DFT results

[Meep, on r²SCAN+U with the gap of HSE06] Ca4Fe9O17 (P1): extinction ratio of the wire grid at 248 nm = 17.3 dB, WGP transmittance at 248 nm = 56 %
[DFT (r2SCAN)] intermetallic Ho4HfIr5 (P4/mmm): rigidity modulus = 51 GPa, Young's modulus of elasticity = 139 GPa
[Boltzmann equation in r²SCAN+rVV10] BiGaO3 (Pcca): off-diagonal share of the lattice thermal conductivity at room temperature from r2SCAN Boltzmann transport = 15.99 %, lattice thermal conductivity anisotropy ratio κ_max/κ_min at room temperature (BTE, r2SCAN) = 2.02, lattice thermal conductivity along the least conductive direction at room temperature (BTE, r2SCAN) = 1.87 W m-1 K-1, r2SCAN BTE mode-averaged phonon linewidth normalized by frequency at room temperature = 2.88 %, average lattice thermal conductivity at room temperature from the Boltzmann transport equation with r2SCAN = 2.96 W m-1 K-1, mean phonon thermal conductivity κph at room temperature and 20 nm grain size calculated using r2SCAN with van der Waals corrections = 1.89 W m-1 K-1
[r²SCAN, of the electrons alone, at long wavelengths] hexagonal La2O3: optical anisotropy Δn = 0.028, RI = 2.110; vs experimental value: refractive index = 1.89 (at 2000 nm)
[DFT (r2SCAN)] LiMn3O6 (lithium manganese oxide) (C2/c): bulk modulus = 124 GPa
[r²SCAN+D4] ScBr (scandium bromide) (R-3m), (0001)-oriented surface: specific surface energy = 0.10 J/m2
[DFT (r2SCAN)] In4SbS8 (F-43m): transport spin polarization (negative if minority spins dominate) = 0.00 %, minimum plasma frequency over all directions = 2.05 eV, maximum plasma frequency over all directions = 2.05 eV, resistivity–MFP product = 65.8 10⁻¹⁶ Ω m², ρ0λ along the optimal transport axis = 65.8 10⁻¹⁶ Ω m², product of bulk resistivity and mean free path along the least favourable axis = 65.8 10⁻¹⁶ Ω m²
[r²SCAN+rVV10] CuIn2PSe2 (I-4m2): magnetization M = 0.00 μ_B/atom
[Meep, on r²SCAN] ScHfSb (scandium hafnium antimonide) (P4/nmm): extinction ratio of the wire grid at 248 nm = 31.7 dB, WGP transmittance at 248 nm = 45 %
[r²SCAN+rVV10] CaHfS3 (Pnma): density = 4.84 g/cm3, energy above the lowest-energy combination of other phases = 19 meV/atom, cohesive energy of the solid = 5.69 eV per atom
[r²SCAN+rVV10] ScMnSi (scandium manganese silicide) (P-62m): atomic volume = 16.3 Å3/atom
[DFT (r2SCAN)] chalcopyrite CuGaTe2: band gap temperature coefficient near 300 K at fixed lattice (r2SCAN phonons) = -0.135 meV/K
[HSE06+D3] Na2PdO2 (Cmc21): frequency of the highest optical mode at Γ calculated with the HSE06 hybrid functional, neglecting LO–TO splitting = 584 cm-1, HSE06 differential Raman cross section per unit volume of the most intense peak above 50 cm⁻¹ = 72.1 10⁻⁹ per cm and steradian, fraction of the total integrated Raman intensity in the strongest peak (HSE06) = 26 %, HSE06 differential Raman cross section per unit volume summed over all non-LO lines above 50 cm⁻¹ = 282.7 10⁻⁹ per cm and steradian, frequency of the highest-intensity Raman-active mode at the HSE06 level = 566 cm-1
[PBE0] BiAl(BO3)2 (R-3): electronic contribution to the dielectric constant = 3.77, lowest zone-centre optical mode frequency = 118 cm-1, highest Γ-point phonon frequency including LO–TO splitting = 1408 cm-1
[Boltzmann equation in r²SCAN] HfGeO4 (I41/a): off-diagonal share of the lattice thermal conductivity at 600 K from r2SCAN Boltzmann transport = 9.00 %, lattice thermal conductivity anisotropy ratio κ_max/κ_min at 600 K (BTE, r2SCAN) = 1.35, lattice thermal conductivity along the least conductive direction at 600 K (BTE, r2SCAN) = 5.06 W m-1 K-1, r2SCAN BTE mode-averaged phonon linewidth normalized by frequency at 600 K = 2.40 %, average lattice thermal conductivity at 600 K (r2SCAN) = 6.24 W m-1 K-1
[DFT (r2SCAN)] Ti3ZnO (titanium zinc oxide) (Cmcm), (001)-oriented surface: specific surface energy = 2.03 J/m2
[DFT (r2SCAN)] intermetallic Dy5Mg2 (I4/mmm) (remark: 4f levels left out): calculated energy band gap = 0.00 eV
[DFT (r2SCAN)] Na3HgF7 (sodium mercury fluoride) (Cm): bulk modulus = 39 GPa
[revTPSS] Cu8Ge (copper germanide) (I4/mmm): magnetization M = 0.00 μ_B/atom
[hybrid DFT (HSE06)] BaCa2O3 (barium calcium oxide) (P-3m1), temperature: 300: c-axis lattice thermal conductivity at room temperature from the Boltzmann transport equation with HSE06 = 3.28 W m-1 K-1
[DFT (r2SCAN)] NbSiO4 (Pmmn), (001) surface (remark: may be polar): specific surface energy = 1.07 J/m2
[r²SCAN+D4] Ga2SeS (P-3m1): atomic volume = 23.1 Å3/atom
[DFT (r2SCAN)] intermetallic PrFeCo4 (P-6m2): ΔEf = -0.01 eV per atom
[hybrid DFT (HSE06)] RhAs2 (rhodium arsenide) (P21/c), temperature: 300: c-axis lattice thermal conductivity at room temperature from the Boltzmann transport equation with HSE06 = 34.59 W m-1 K-1